DFT results

Within r²SCANh, monoclinic Ba3Nb5O14N in Cm, No. 8 is found to have a formation energy from the elements of -2.99 eV per atom.
monoclinic SiO2 in C2/m, No. 12 (gap: HSE06, wavelength: 589, thickness: 500) was studied in r²SCAN with independent particles and HSE06's gap, where its variation of the optical absorption onset with polarisation equals 0.42 eV, its absorption coefficient at 589 nm equals 0.00 per μm, its maximum theoretical power conversion efficiency (PCE) of a solar absorber layer 500 nm thick equals 0.0 %, its independent-particle electronic dielectric constant equals 2.40 and its Abbe number (νd) equals 102.8. In experiments on SiO2 (amorphous), the electronic permittivity is 2.25.
CoFe2S3 in Pmmn was studied in r2SCAN meta-GGA, where its net magnetization equals 0.00 μB/atom.
Within r²SCAN+rVV10, LiCaTiWO6 in R3 is found to have a majority-minus-minority spin polarisation of the current of 0.00 %, an rms Fermi velocity of 4.84 10⁵ m/s, a lowest intraband plasma frequency over all polarization directions of 3.50 eV, a ρλ figure of merit of 18.7 10⁻¹⁶ Ω m², a resistivity times electron mean free path along the axis where the product is smallest of 17.6 10⁻¹⁶ Ω m² and a ρλ along the worst axis of 19.2 10⁻¹⁶ Ω m².